First-principles data

compound	symmetry	case	method	remark	result
wurtzite beryllium sulphide	P63mc, no. 186	-	HSEsol	without LO-TO splitting	top optical phonon 626 cm-1
Sn3GeO4	Pm, no. 6	-	HSE06 hybrid DFT	-	calculated band gap 2.1 eV
NbVW2	Cmmm, no. 65	-	r2SCAN meta-GGA	-	volume 16 Å³/atom
HgCd3S2Se2	R3m, no. 160	-	PET-OMAD-S (machine-learned potential)	-	energy of formation -0.5 eV/atom
IrNiPb4	P4/mmm	-	DFT (PBEsol)	-	lowest optical phonon at the zone centre (negative if imaginary) 35.28 cm⁻¹
Au7Si	Fm-3m	-	vdW-DF-cx	-	lowest optical phonon at the zone centre (negative if imaginary) -35.84 cm⁻¹
K2Li2SeTe	P4mm	+2.4% uniaxial strain along [110]	PET-OMat-S (machine-learned potential)	without LO-TO splitting	top optical phonon 331 cm-1
L12 Pt3Ni	Pm-3m, no. 221	-	r2SCAN meta-GGA	-	density of states within about 0.4 eV of the Fermi level 1.204 states/eV per atom; spin polarisation near the Fermi level -40.49 %; highest zone-centre vibration of the computed cell 224.6 cm⁻¹; largest spin moment on one atom 1.052 μB